DFT results

SnLa2CaO6 [#148] by HSE06 => ΔEf -2.90 eV atom⁻¹
A15 Mo3Si by r²SCAN => ΔEf -0.33 eV atom⁻¹ [experiment: formation enthalpy -113 kJ/mol]
Sc2IF5 [#65] by r²SCAN => ΔEf -3.77 eV atom⁻¹
TiMg4Ge3O12 [#148] by r²SCAN => ΔEf -2.55 eV atom⁻¹
MnVP [#189] by r²SCAN+rVV10 => ΔEf -0.77 eV atom⁻¹
CsSc2ZrSbTe3 [R3m] by r²SCAN => ΔEf -1.25 eV atom⁻¹
TiBe5N4 [#51] by r²SCAN => ΔEf -1.22 eV atom⁻¹
Zr6Sc2Mg2C3N7 [#65] by r²SCAN => ΔEf -1.57 eV atom⁻¹
GaAlB2O6 [#13] by r²SCAN => ΔEf -2.65 eV atom⁻¹
Co7AuAs16O48 [P1] by r²SCAN+U => ΔEf -1.34 eV atom⁻¹
PtY2N2 [#139] by r²SCAN+rVV10 => ΔEf -1.67 eV atom⁻¹
ThCeO4 [#166] by r²SCAN => ΔEf -3.95 eV atom⁻¹
BaIrSi [Cmce] by r²SCAN => ΔEf -0.84 eV atom⁻¹
Cu10Ag12Li12Se3I32 [#3] by r²SCAN+rVV10 => ΔEf -0.54 eV atom⁻¹
Ta2CsO5F [#92] by r²SCAN => ΔEf -3.15 eV atom⁻¹
AuTa8 [#139], nonmagnetic calculation by r²SCAN => ΔEf -0.06 eV atom⁻¹
Ru4WSc3 [#123] by r²SCAN => ΔEf -0.54 eV atom⁻¹
Mo6Ti10N15 [#229] by r²SCAN => ΔEf -1.39 eV atom⁻¹
Mo2MnLu2O12 [#60] by r²SCAN => ΔEf -2.48 eV atom⁻¹
CsCl-type MnV by r²SCAN => ΔEf -0.22 eV atom⁻¹
Li3Sn [Fm-3m] by r²SCAN => ΔEf -0.41 eV atom⁻¹
Lu3Ba4NaH6O6 [#148] by r²SCAN => ΔEf -2.09 eV atom⁻¹
AlGeSe [#164] by r²SCAN+rVV10 => ΔEf -0.58 eV atom⁻¹
Ga3Re2WSi3 [#59] by r²SCAN => ΔEf -0.23 eV atom⁻¹
GaOF [#59] by r²SCAN+rVV10 => ΔEf -2.44 eV atom⁻¹
Hf4MnN5 [#87] by r²SCAN => ΔEf -1.68 eV atom⁻¹
GaY4Te3 [#91] by r²SCAN => ΔEf -1.42 eV atom⁻¹
TaTiC2 [#141] by r²SCAN => ΔEf -0.90 eV atom⁻¹
TiHf2Si2 [#127] by r²SCAN => ΔEf -0.84 eV atom⁻¹
V3YO6 [#12] by r²SCANh => ΔEf -3.06 eV atom⁻¹
SnCa2SrTe4 [#42] by r²SCAN => ΔEf -1.51 eV atom⁻¹
Al2CaSiN4 [#4] by r²SCAN => ΔEf -1.39 eV atom⁻¹